Computed values

diffusion Monte Carlo on cohesion (with LDA's fixed nodes) predicts that C5H4O3N2S2 in P-1, triclinic has a cohesive energy E_coh from diffusion quantum Monte Carlo of 4.80 eV per atom.
DFT-r2SCAN gives RuB3 in I4/mmm, tetragonal an average volume per atom of 9 A^3/atom.
r2SCAN+rVV10 gives Y2O2Te in P-3m1 a theoretical Eg (direct) of 1.19 eV.
r2SCAN+U predicts that Sc2GaTiO5 in Pm, monoclinic has an average volume per atom of 13 A^3/atom.
DFT-r2SCAN predicts that Na4MoSe5 in P1, triclinic has a theoretical energy gap of 0.1 eV.
DFT-r2SCAN gives NiTaN2 in R-3m, rhombohedral an average volume per atom of 12 A^3/atom.
r2SCAN+rVV10 gives Fe5AgSe2 in Amm2, orthorhombic an E_form of 0.0 eV per atom.
DFT-r2SCAN predicts that La2SiO4 in P-1, triclinic has an E_form of -3.3 eV per atom.